We ran PBEsol on Li2MgSiTe4 (I-42m) and found that its E_form is -0.58 eV atom⁻¹.
We ran LDA (VWN) on C2MoNZr2 (P-3m1) and found that its DOS near EF (about ±0.2 eV) is 0.349 states/eV per atom.
When ordered Cd0.25Hg0.75Te (R3m) (at 1 GPa) is calculated with HISS, the volume per atom is 33.9 Å³/atom.
When GeHfIrLi (F-43m) is calculated with HSE06, the calculated VBM–CBM gap is 1.90 eV.
We ran PBEsol on Br2F2KRb (Cmcm) and found that its average electronic part of the relative permittivity is 2.853 and its mean long-wavelength refractive index is 1.689.
When BaCa2SiO5 (P-42m) is calculated with HSE06, the calculated VBM–CBM gap is 3.97 eV.
When Mg5S3Se2 (Cm) (+2.4% biaxial strain in the (001) plane) is calculated with r2SCAN, the maximum first-shell bond length around magnesium is 2.598 Å and the strain along the (001) plane normal is -2.944 %.
We ran BEEF-vdW on Hf3Se2 (I4/mmm) and found that its volume per atom is 22.1 Å³/atom.
We ran PBEsol+DMFT on manganese aluminum (P4/mmm) and found that its max. long-lived d moment (PM state) is 1.943 μ_B and its largest instantaneous d-shell magnetic moment is 2.554 μ_B.
When MgBe2HgTe4 (P-42m) is calculated with SCAN+rVV10 (remark: doubtful: the cell and its end members may not have kept one structure), the energy relative to the composition-weighted average of Be3HgTe4 and Mg3HgTe4 in their P-43m forms is 20.34 meV per atom.
We ran HSE06 on MnPtSe4 (P-1) and found that its highest spin moment of any atom is 3.793 μ_B.
We ran SevenNet-0 (machine-learned potential) on SrGaB2S3O3 (P1) (remark: doubtful: it relaxed to a cell whose proportions differ from the given one's by over 8%) and found that its volume per atom is 16.0 Å³/atom.
When BeTe2Zn (P3m1) (-0.75% biaxial strain in the (0001) plane) is calculated with M05, the calculated minimum vertical band gap is 3.585 eV.
We ran r2SCAN+D3(BJ) on Ga2TeS (P63mc) (at 1 GPa) and found that its volume per atom is 25.1 Å³/atom.
We ran HISS on Pd5SnY (P4/mmm) and found that its DOS near EF (about ±0.2 eV) is 0.151 states/eV per atom.
We ran r2SCAN on AuMg3Rh2 (Cmmm) and found that its density is 8.534 g/cm3, its mean nearest-neighbor separation is 2.682 Å, its lattice constant a is 4.369 Å, its lattice parameter b is 13.09 Å, its length of lattice vector c is 3.238 Å and its avg. NN distance at the Au site (8 neighbors) is 2.758 Å.
When MgMoRh2 (P4/mmm) is calculated with r2SCAN, the DOS near EF (about ±0.2 eV) is 0.669 states/eV per atom, the direction-averaged Drude plasma frequency is 6.425 eV, the ab-plane unscreened plasma frequency is 6.279 eV, the ħω_p,c is 6.708 eV, the ρ0λ averaged over transport directions is 7.469 10⁻¹⁶ Ω m² and the ρλ figure of merit for basal-plane transport is 7.767 10⁻¹⁶ Ω m².
When Cs4Li2Na2Se3Te (Fmm2) (at 6 GPa) is calculated with B3LYP, the calculated minimum vertical band gap is 3.598 eV.
When potassium thiogallate (I4/mcm) is calculated with HSE06, the calculated minimum vertical band gap is 4.141 eV.
When Ge2O6Ti (P-31m) is calculated with WC, the calculated minimum vertical band gap is 2.552 eV.
When A15 vanadium-gallium (+3% biaxial strain in the (001) plane) is calculated with PBEsol, the DOS near EF (about ±0.2 eV) is 1.514 states/eV per atom and the mean in-plane stress (negative in compression) is 6.256 GPa.
When CoMn2Ni9 (P-3m1) is calculated with PBEsol, the lowest optical-branch frequency at the BZ center (negative for an imaginary mode) is 128.1 1/cm.
When Ba3OS2 (P-3m1) is calculated with PBEsol, the elastic constant C13 is 37.68 GPa, the elastic constant C33 is 82.98 GPa, the elastic constant C44 is 34.45 GPa, the VRH Poisson's ratio is 0.307, the speed of sound (longitudinal, polycrystalline) is 4.109 km/s and the polycrystalline transverse sound velocity is 2.168 km/s.
We ran HSE06 on F6PdTl2 (Fm-3m) (-1.5% uniaxial strain along [110]) and found that its calculated minimum vertical band gap is 3.041 eV.
When AgCsPo (P4/nmm) is calculated with CAM-B3LYP+SOC (remark: without LO-TO splitting), the top zone-centre optical mode is 81 1/cm.
When TiNbRu3Al (Amm2) is calculated with r2SCAN, the lattice constant a is 3.099 Å, the lattice parameter b is 4.327 Å, the length of lattice vector c is 13.00 Å, the density is 8.973 g/cm3 and the mean nearest-neighbor separation is 2.631 Å.
We ran PBEsol on Br3PSr3 (Pm-3m) and found that its ε(0) is 11.1.
We ran PBEsol on TiS2 (P42/mnm) (remark: without LO-TO splitting) and found that its top zone-centre optical mode is 402 1/cm.
When AsPSb2Sc4 (P2/m) is calculated with HSE06, the E_form is -1.37 eV atom⁻¹.
We ran r2SCAN on TaCuGe2 (P4/mmm) and found that its density is 10.62 g/cm3, its mean nearest-neighbor separation is 2.723 Å, its lattice constant a is 4.176 Å, its length of lattice vector c is 3.495 Å and its avg. NN distance at the Ge site (12 neighbors) is 2.800 Å.
When Ir2Ni (P-3m1) (-2% uniaxial strain along [11-20]) is calculated with r2SCAN, the lowest optical-branch frequency at the BZ center (negative for an imaginary mode) is 94.05 1/cm.
We ran r2SCAN on LaRu2GeP (I4mm) (on the lattice of SrRu2GeP) and found that its mean nearest-neighbor separation is 2.538 Å and its avg. NN distance at the La site (22 neighbors) is 3.534 Å.